First-principles data

compound, space group, system, functional, result, lab value
In2Ga3BAs6, Pmm2, "neutral Ga-on-In antisite (site 1 of 2), 24-atom cell", HISS, theoretical widest gap near the Fermi level 1.099 eV; theoretical gap between filled and empty levels 1.099 eV, -
ordered GeS0.125Se0.875, Pm, "point defect Ga_Ge (site 4 of 6), Ga doping level: 6.25%", HSE06, theoretical widest gap near the Fermi level 0.936 eV; theoretical gap between filled and empty levels 0.000 eV, -
AuFr4Br3, Cmmm, "point defect v_Au^0, 32-site supercell", HSE06, theoretical widest gap near the Fermi level 2.919 eV; theoretical gap between filled and empty levels 0.416 eV; net spin moment of the cell 1 μB; largest spin moment on one atom 0.022 μB, -
LiNbO3-type zinc metastannate, R3c, -, LDA+U, theoretical widest gap near the Fermi level 1.647 eV; theoretical gap between filled and empty levels 1.647 eV, band gap 3.4 eV